{"formula": "Pb5GeS4Se2", "sg": "C2/m", "xc": "DFT (PBE)", "volume per atom [Å³/atom]": 27}